Calculated properties

The Mössbauer signal from 189Os nuclei in PrOs2B2 (space group Fddd) was studied in r2SCAN, where its Os Mössbauer quadrupole coupling constant e²qQ equals 24.76 mm/s, its main component V_zz of the EFG tensor at Os equals 34.8 ×10²¹ V/m² and its asymmetry parameter of the electric field gradient at Os equals 0.49.

The Mössbauer signal from 189Os nuclei in Os2Al3 (space group I4/mmm) was studied in r2SCAN, where its Os Mössbauer quadrupole coupling constant e²qQ equals -5.82 mm/s, its main component V_zz of the EFG tensor at Os equals -8.18 ×10²¹ V/m² and its asymmetry parameter of the electric field gradient at Os equals 0.00.

The Mössbauer signal from 189Os nuclei in OsBrCl4 (space group P-1) was studied in r²SCAN+rVV10, where its Os Mössbauer quadrupole coupling constant e²qQ equals -15.72 mm/s, its main component V_zz of the EFG tensor at Os equals -22.1 ×10²¹ V/m² and its asymmetry parameter of the electric field gradient at Os equals 0.19.

The Mössbauer signal from 189Os nuclei in Sr2FeOsO6 (space group Fm-3m) was studied in r2SCAN, where its Os Mössbauer quadrupole coupling constant e²qQ equals 0.13 mm/s, its main component V_zz of the EFG tensor at Os equals 0.185 ×10²¹ V/m² and its asymmetry parameter of the electric field gradient at Os equals 0.00.

Within r²SCAN+rVV10, the Mössbauer signal from 189Os nuclei in OsTe2Cl12 (space group P-1) is found to have an Os Mössbauer quadrupole coupling constant e²qQ of 22.42 mm/s, a main component V_zz of the EFG tensor at Os of 31.5 ×10²¹ V/m² and an asymmetry parameter of the electric field gradient at Os of 0.68.

Within r²SCAN+rVV10, the Mössbauer signal from 189Os nuclei in Tl2OsCl4F2 (space group C2/m) is found to have an Os Mössbauer quadrupole coupling constant e²qQ of 15.99 mm/s, a main component V_zz of the EFG tensor at Os of 22.4 ×10²¹ V/m² and an asymmetry parameter of the electric field gradient at Os of 0.02.

Within r2SCAN, the Mössbauer signal from 99Ru nuclei in La6RuIn2 (space group P-62m) is found to have a Ru Mössbauer quadrupole coupling constant e²qQ of 0.58 mm/s, a main component V_zz of the EFG tensor at Ru of 7.46 ×10²¹ V/m² and an asymmetry parameter of the electric field gradient at Ru of 0.24.

Within r2SCAN, the Mössbauer signal from 189Os nuclei in Sm3Os2O10 (space group P-1) is found to have an Os Mössbauer quadrupole coupling constant e²qQ of -12.36 mm/s, a main component V_zz of the EFG tensor at Os of -17.4 ×10²¹ V/m² and an asymmetry parameter of the electric field gradient at Os of 0.80.

Within r²SCAN+rVV10, the Mössbauer signal from 189Os nuclei in OsC3O3I2 (space group C2/m) is found to have an Os Mössbauer quadrupole coupling constant e²qQ of -7.20 mm/s, a main component V_zz of the EFG tensor at Os of -10.1 ×10²¹ V/m² and an asymmetry parameter of the electric field gradient at Os of 0.31.

The Mössbauer signal from 189Os nuclei in PuOs3B2 (space group P6/mmm) was studied in r2SCAN, where its Os Mössbauer quadrupole coupling constant e²qQ equals 13.23 mm/s and its main component V_zz of the EFG tensor at Os equals 18.6 ×10²¹ V/m².

Within r2SCAN, the Mössbauer signal from 189Os nuclei in C15 ThOs2 is found to have an Os Mössbauer quadrupole coupling constant e²qQ of -19.05 mm/s, a main component V_zz of the EFG tensor at Os of -26.7 ×10²¹ V/m² and an asymmetry parameter of the electric field gradient at Os of 0.00.

The Mössbauer signal from 189Os nuclei in RaOsF6 (space group R-3m) was studied in r2SCAN, where its Os Mössbauer quadrupole coupling constant e²qQ equals -36.39 mm/s, its main component V_zz of the EFG tensor at Os equals -51.1 ×10²¹ V/m² and its asymmetry parameter of the electric field gradient at Os equals 0.00.